DFT results

We ran DFT-r2SCAN on neutral Cu at an interstitial site (Cu(i)) in Ga6NP5 (C222) (24-atom supercell, referenced to the pure elements) and found that its E_form is 2.09 eV.

We ran DFT-PBEsol on the (110) surface of Ti5Ru3 (P4/mmm) (4.3 Å film) and found that its computed bandgap is 0.00 eV.

We ran DFT (LDA) on Zn-site Hg (Hg(Zn)) (site 1 of 2) in ordered Cd0.2Zn0.8O (I-4m2) (1 out of 20) and found that its computed E_LUMO − E_HOMO is 0.084 eV.

We ran DFT-r2SCAN on Gd6AsO8 (Cm) (small pair separation) and found that its total magnetization of the cell is 84 μB and its largest local magnetic moment (spin contribution) is 6.936 μB.